Within r2SCAN+rVV10, C14H28CoN2O16P4 [P-1] is found to have a ΔHf of -0.9 eV atom⁻¹.